Computed values

When ordered Mg0.75Hg0.25Se (P-43m, #215) is calculated with r²SCAN+rVV10, the B0 is 51 GPa. We ran HSE06 on orthorhombic NdFeO3 (remark: 4f levels left out) and found that its calculated minimum direct energy gap is 3.63 eV and its calculated band-gap energy (incl. SOC) is 3.62 eV. Experiment gives it an optical gap of 2.06 eV (orthorhombic). When Sc2SbSe (Pmmn, #59) is calculated with r2SCAN, the B0 is 75 GPa. When Si(SO4)2 (C2/c, #15) is calculated with r²SCAN+rVV10, the formation energy from the elements is -1.65 eV/atom. When Cd3In2S6 (R3, #146) is calculated with DD-r²SCANH with spin-orbit coupling, the calculated VBM–CBM gap is 2.78 eV. We ran r²SCAN+U on CaVO2 (C2/m, #12) and found that its B0 is 144 GPa. We ran r2SCAN on Zr3AlN (Pm-3m, #221) and found that its V/N is 17.7 Å³ per atom. When TiSi2O6 (C2/c) is calculated with r2SCAN, the formation energy from the elements is -3.10 eV/atom. When Tb2PtAl4Ge2 (I4/mmm) is calculated with PBEsol, the electrical resistivity of a square nanowire 8 nm wide at 300 K is 33.5 uOhm cm. We ran r²SCAN, Reuss's bound at 300 K on CaPd2Si (Pnma, #62) and found that its r2SCAN-calculated K_Reuss at 300 K is 101.0 GPa. When the (112) surface of SrPtIn (Pnma) is calculated with r²SCAN+rVV10, the specific surface energy is 0.99 J m-2. We ran r2SCAN on a (001) slab of KTbTe4 (P4/nbm, #125) (remark: 4f levels left out) and found that its ionization potential is 1.60 eV.